First-principles data

Within r²SCAN+rVV10, K4PuO4 in P-1 is found to have a mean net atomic charge of K from Bader analysis of 0.73 e, a mean net atomic charge of Pu from Bader analysis of 2.46 e and a mean net atomic charge of O from Bader analysis of -1.24 e.